Calculations on the dilute B$_{Si}$ defect in D03 triiron silicide with DFT-r2SCAN (remark: with a chemical potential of -0.62 eV for the replaced atom) yield a heat of solution from its element of 1.15 eV.